Simulation summary

Calculations on Si replacing La in hexagonal La2O3 (space group P-3m1, #164) (charge 0, spin 1/2, about Cs symmetry) with PBEsol on HSE06 geometries (remark: this charge is never the stable one; probably depends on the cell's size) yield a net spin on all the La atoms of 0.58 electrons, a net spin on all the O atoms of 0.42 electrons and a net spin on all the Si atoms of 0.00 electrons.